At the r2SCAN on r2SCAN+rVV10 geometries level, a surface Hf atom (bonded to 5 O and H, and to 2 C of the adsorbate; 0.8 Å below the adsorbate-free surface's top heavy atom) beside intact adsorbed ZnEt2 on clean (001) face of HfO2 in the monoclinic phase (adsorbed at an areal density of 0.95/nm²) (remark: the surface is metastable, as it has a lower form) shows a ground-state partial charge on Hf from Bader analysis of 2.58 e and a Hf Bader charge (core-hole state, incl. hole charge) of 2.66 e.